We ran rVV10 on ClSbSr₄Te₂ (#139) (remark: doubtful: it includes the strain energy of another functional's geometry) and found that its formation energy is -1.70 eV per atom.
When Br₆CsGeSc (#149) is calculated with PBEsol, the formation energy is -1.53 eV per atom.
We ran LDA on S₂Sc₂Se (#43) (remark: doubtful: it includes the strain energy of another functional's geometry) and found that its formation energy is -2.04 eV per atom.
When KN₃ (#166) is calculated with PET-OMat-S+D3(BJ) (machine-learned potential), the formation energy is -0.32 eV per atom. Measurements on KN3 (I4/mcm) find a formation enthalpy of -0.33 kcal/mol.